Si(110), with one H on each top Si atom, then modified (added H: 4.8 per nm²), recoil ejection of SiH3 from the surface, recoil group: whole SiH3, direction: outward normal, surface attachment: 1 Si-Si bond, depth of group's Si below highest atom: 0.97 Å, cell: 1.25 nm², temperature: 0 K | DFT (r2SCAN) (remark: this method missed its lab check on differences between elements' cohesive energies) | single-point removal energy of neutral SiH3 with no geometry optimization 2.89 eV
initially bare Cu(110), then modified (added Cl: 2.8 per nm²), recoil ejection of Cl from the surface, kick along the outward normal to the Cl atom, which has 2 Cl-Cu bonds to the surface and is outermost, 0.72 nm² cell at 0 K | RPBE on r2SCAN geometries (remark: the same calculation in r2SCAN missed its lab check on differences between elements' cohesive energies) | unrelaxed removal energy of neutral Cl (all atoms fixed) 3.18 eV
initially bare TiN(100), then modified (N replaced by O: 8.4 per nm²), recoil ejection of O from the surface, primary knock-on atom O, 0.18 Å deeper than the outermost atom, 5 O–Ti bonds to the slab, directed along the normal toward vacuum, 0.71 nm² cell, 0 K | PBEsol on r2SCAN geometries (remark: not checked against measurements) | unrelaxed removal energy of neutral O (all atoms fixed) 8.89 eV
pristine (100)-oriented Si0.5Ge0.5 surface with p(2×2)-ordered asymmetric dimers, recoil ejection of Ge from the surface, kick along the outward normal to the Ge atom, which has 2 Ge-Ge and 1 Ge-Si bonds to the surface and is outermost, 1.22 nm² cell at 0 K | DFT (r2SCAN) (remark: not checked against measurements) | unrelaxed removal energy of neutral Ge (all atoms fixed) 5.47 eV
rearranged form of bare monoclinic HfO2(001), recoil ejection of Hf from the surface, primary knock-on atom Hf, 0.92 Å deeper than the outermost atom, 5 Hf–O bonds to the slab, directed along the normal toward vacuum, 1.06 nm² cell, 0 K | PBEsol on r2SCAN geometries (remark: not checked against measurements) | unrelaxed removal energy of neutral Hf (all atoms fixed) 23.49 eV
(101) surface of α-cristobalite (SiO2) with 4.9 F nm⁻², recoil ejection of SiF from the surface, T = 0 K, supercell area 1.63 nm², outward normal recoil of the whole SiF species, with its Si atom 1.45 Å deeper than the topmost atom and 3 Si–O bonds to the surface | DFT (r2SCAN) (remark: not checked against measurements) | single-point removal energy of neutral SiF with no geometry optimization 16.16 eV